When 2,2,6,6-tetramethyl-3,5-heptanedione (enol) adsorbed on α-cristobalite SiO2(101) with 4.9 single silanols per nm² (coverage 0.61 per nm², intact) is calculated with RPBE-D3//r2SCAN+rVV10 (remark: the same calculation in r2SCAN+rVV10 missed its lab check), the adsorption energy (negative if bound) is -1.01 eV.
When GaMe3 adsorbed on bare α-Al2O3(0001) (coverage 0.73 per nm², intact) is calculated with RPA+rSE@PBEsol//r2SCAN+rVV10 (remark: not checked against measurements; at best metastable, as a reacted form is lower in r2SCAN+rVV10), the adsorption energy (negative if bound) is -1.66 eV.